We ran RPBE//rev-vdW-DF2 on the surface reaction MoF5(ads) + B(ads) → MoF4(ads) + BF(ads) on Mo(110) (remark: a lower path, on which other bonds change too, may exist) and found that its activation barrier from the separately adsorbed reactants is 1.18 eV. We ran r2SCAN+rVV10//rev-vdW-DF2 on Al(CH3)2* + CuCl* → Al(CH3)2Cl* + Cu* on θ-CuAl2(001) (Al termination) (remark: the same calculation in rev-vdW-DF2 missed its lab check; the saddle is only one stage's, and another may be higher; a lower minimum lies just before the saddle; DFT didn't follow the whole path) and found that its activation barrier from the separately adsorbed reactants is 0.16 eV. We ran r2SCAN+rVV10//rev-vdW-DF2 on the reaction SiH4* + Cl* → SiH3* + HCl* on Co/Si-terminated CoSi(100) precovered with 8.5 Cl per nm² (1.17 nm² cell) (remark: the same calculation in rev-vdW-DF2 missed its lab check on clean surfaces' barriers; the surface itself rearranges; the layer rearranges into a higher form than its reference, and a lower one may exist; the barrier may be too high, as the path starts above the reactants' lowest state; the slab's lower magnetic state isn't used) and found that its activation barrier from the separately adsorbed reactants is 1.87 eV. We ran r2SCAN+rVV10//rev-vdW-DF2 on the reaction Nb(CH3)2* + H* → Nb(CH3)* + CH4* on Si-terminated NbSi2(10-12) (remark: the same calculation in rev-vdW-DF2 missed its lab check; a bond is so stretched that an adsorbate may be little more than its pieces; the surface itself rearranges; the saddle is only one stage's, and another may be higher; the path may not begin at the reactant's pose; DFT didn't follow the whole path) and found that its activation barrier from the separately adsorbed reactants is 1.03 eV. We ran r2SCAN+rVV10//rev-vdW-DF2 on RuCl2(CO)3(a) + BH2(a) → RuCl(CO)3(a) + BH2Cl(a) on a Ru(0001) surface (remark: the same calculation in rev-vdW-DF2 missed its lab check; only an estimate, as no saddle converged) and found that its activation barrier from the separately adsorbed reactants is 0.47 eV. We ran r2SCAN+rVV10//rev-vdW-DF2 on the surface reaction CCHCH(O)CH2CC(ads) + O(ads) → CCCH2CH(O)CC(ads) + OH(ads) on W(110) (remark: the same calculation in rev-vdW-DF2 missed its lab check) and found that its activation barrier from the separately adsorbed reactants is 2.04 eV. We ran RPBE//rev-vdW-DF2 on the surface reaction CHCHCHCHCHC(ads) + O(ads) → CCHCHCHCHC(ads) + OH(ads) on Rh(111) and found that its activation barrier from the separately adsorbed reactants is 1.38 eV. When the reaction MoF6* + SiI3* → MoF5* + SiFI3* on Si-terminated Mo3Si(110) is calculated with rev-vdW-DF2 (remark: this method missed its lab check; further bonds break past the saddle), the activation barrier from the separately adsorbed reactants is 1.39 eV. When the reaction AlH(CH3)2* + IrCl(CO)3* → AlH(CH3)2Cl* + Ir(CO)3* on the Al/Ir-terminated IrAl(110) surface is calculated with rev-vdW-DF2 (remark: this method missed its lab check; a bond is so stretched that an adsorbate may be little more than its pieces; the barrier may be far too high, as the path may not begin at the reactant's lowest pose; only an estimate, as no saddle converged), the activation barrier from the separately adsorbed reactants is 0.73 eV. When the step in which adsorbed AlH(CH3)2 and adsorbed TaCl5 react to give adsorbed AlH(CH3)2Cl and adsorbed TaCl4 on Al-terminated Al3Ta(110) is calculated with RPBE//rev-vdW-DF2, the activation barrier from the separately adsorbed reactants is 0.64 eV. When the reaction CH3CH2C(O)CHCCHCH* + O* → CH3CH2C(O)CHCCHC* + OH* on Ir(211) is calculated with optB88-vdW//rev-vdW-DF2 (remark: the same calculation in rev-vdW-DF2 missed its lab check), the activation barrier from the separately adsorbed reactants is 1.82 eV. We ran RPBE//rev-vdW-DF2 on the step in which surface-bound Al(N(CH3)2)3 and CoCl2 react to leave Al(N(CH3)2)3Cl and CoCl bound to the (110) face of CoAl terminated by aluminum and cobalt (remark: the barrier may be far too high, as the path may not begin at the reactant's lowest pose) and found that its activation barrier from the separately adsorbed reactants is 1.52 eV. When the reaction ScCp2* + AlH(CH3)2Cl* → ScHCp2* + Al(CH3)2Cl* on Al/Sc-terminated Al3Sc(111) is calculated with RPBE//rev-vdW-DF2 (remark: the saddle is only one stage's, and another may be higher; DFT didn't follow the whole path), the activation barrier from the separately adsorbed reactants is 0.88 eV. We ran optB88-vdW//rev-vdW-DF2 on the reaction TiCl4* + SiCl3* → TiCl3* + SiCl4* on Si-terminated TiSi(210) (axes b < c < a) (remark: the same calculation in rev-vdW-DF2 missed its lab check) and found that its activation barrier from the separately adsorbed reactants is 2.01 eV. When the reaction TiF* + H* → Ti* + HF* on Al-terminated γ-TiAl(110) is calculated with RPBE//rev-vdW-DF2 (remark: may include the slab's own magnetism; the saddle is only one stage's, and another may be higher; DFT didn't follow the whole path), the activation barrier from the separately adsorbed reactants is 2.37 eV. When the step in which adsorbed Al(C2H5)3 and adsorbed RuF5 react to give adsorbed Al(C2H5)3F and adsorbed RuF4 on Al-terminated RuAl(100) is calculated with optB88-vdW//rev-vdW-DF2 (remark: the same calculation in rev-vdW-DF2 missed its lab check; a lower minimum lies just before the saddle; only an estimate, as no saddle converged; further bonds break past the saddle), the activation barrier from the separately adsorbed reactants is 0.17 eV. We ran r2SCAN+rVV10//rev-vdW-DF2 on the reaction Ti(CH3CH(CH3)O)4(NH2)* + H* → Ti(CH3CH(CH3)O)3(NH2)* + CH3CH(CH3)OH* on N/Ti-terminated TiN(100) (remark: the same calculation in rev-vdW-DF2 missed its lab check; the saddle is only one stage's, and another may be higher; the barrier may be too low, as DFT didn't follow the whole path; DFT didn't follow the whole path) and found that its activation barrier from the separately adsorbed reactants is 1.76 eV. We ran rev-vdW-DF2 on the surface reaction CH3C(O)NCH(ads) + O(ads) → CH3C(O)NC(ads) + OH(ads) on Co(0001) (remark: this method missed its lab check; a lower path, on which other bonds change too, may exist) and found that its activation barrier from the separately adsorbed reactants is 1.43 eV. We ran r2SCAN+rVV10//rev-vdW-DF2 on the reaction NiCl2* + SiI3* → NiCl* + SiClI3* on Si-terminated NiSi2(111) (remark: the same calculation in rev-vdW-DF2 missed its lab check; only an estimate, as no saddle converged; the top lies below the separated reactants or products) and found that its activation barrier from the separately adsorbed reactants is 0.15 eV. We ran optB88-vdW//rev-vdW-DF2 on the surface reaction MoH2(ads) + H(ads) → MoH(ads) + H2(ads) on Si-terminated hexagonal MoSi2(10-11) (remark: the same calculation in rev-vdW-DF2 missed its lab check; the surface itself rearranges; an adsorbed atom has sunk below the surface; the saddle is only one stage's, and another may be higher; DFT didn't follow the whole path) and found that its activation barrier from the separately adsorbed reactants is 0.83 eV. We ran r2SCAN+rVV10//rev-vdW-DF2 on the reaction Ni(tmeda)Cl* + AlH3Cl* → NiH(tmeda)Cl* + AlH2Cl* on Al/Ni-terminated NiAl(110) (tmeda: tetramethylethylenediamine) (remark: the same calculation in rev-vdW-DF2 missed its lab check; the path may rise further; only an estimate, as no saddle converged; further bonds break past the saddle) and found that its activation barrier from the separately adsorbed reactants is 2.41 eV.